First-principles data

formula  space group  case  functional  remark  surface formation energy [J/m^2]
ThFe4Al8  I4/mmm  (101) surface  r2SCAN meta-GGA  -  1.77
ScFeCo2(10-11) surface  #166  -  r2SCAN meta-GGA  -  2.20
Pd3AgBi(011) surface  #11  -  r2SCAN+rVV10  -  1.34
MgGa2SiAs4(102) surface  #121  -  r2SCAN meta-GGA  -  0.71
TaNiAl(111) surface  #38  -  r2SCAN meta-GGA  -  2.52
orthorhombic BeSiN2(110) surface  #33  -  r2SCAN meta-GGA  -  2.44
ZrTe5(010) surface  #63  -  r2SCAN+rVV10  -  0.14
tetragonal TlSe  I4/mcm  (211) surface  r2SCAN+rVV10  -  0.39
SrMg2F6(11-20) surface  #162  -  r2SCAN meta-GGA  -  0.77
Cs3BP2(010) surface  #15  -  r2SCAN meta-GGA  -  0.20
C15 KBi2(311) surface  -  -  r2SCAN+rVV10  -  0.34
LaPdSb(11-24) surface  #194  -  r2SCAN+rVV10  -  1.13
Mn2Al(107) surface  #139  -  r2SCAN meta-GGA  -  1.86
Ta3MnFe8(01-15) surface  #160  -  r2SCAN meta-GGA  -  2.92
Li2Ta4O11(11-20) surface  #167  -  r2SCAN meta-GGA  -  1.10
Cu2Al2Te3S(101) surface  #5  -  r2SCAN+rVV10  -  0.55
Dy4P3(01-15) surface  #166  -  r2SCAN meta-GGA  -  1.00
ZrGe2  Cmcm  (131) surface  DFT (PBEsol)  -  1.39
KTl2MoF6(110) surface  #225  -  r2SCAN+U  perhaps lowered by a distortion  0.23
CuIn3P2Te2(001) surface  #115  -  r2SCAN meta-GGA  -  0.30
MoCr2(211) surface  #227  spin polarisation off  r2SCAN+rVV10  -  3.72
Cd3Se2S(33-1) surface  #9  -  r2SCAN meta-GGA  -  0.40
K4ThO4  P-1  (011) surface  r2SCAN meta-GGA  -  0.23
CrN2  P63/mmc  (20-21) surface, no spin  r2SCAN meta-GGA  -  2.93
Tl5Hg2Te5  C2/m  (10-1) surface  r2SCAN+rVV10  -  0.32
SrZnCl4(112) surface  #88  -  r2SCAN meta-GGA  -  0.27
Sr2RuTaO6  P21/c  (110) surface  r2SCAN meta-GGA  may be polar  1.36
Li2Ca2Cu15  R-3m  (01-12) surface  r2SCAN meta-GGA  -  1.29
SrGa2Te4(011) surface  #66  -  r2SCAN meta-GGA  -  0.21
SrAl2O4(001) surface  #5  -  r2SCAN+rVV10  -  1.45
SiTeS(011) surface  #46  -  r2SCAN+rVV10  -  0.12
Ag2CdSiSeS3(111) surface  #8  -  r2SCAN meta-GGA  -  0.40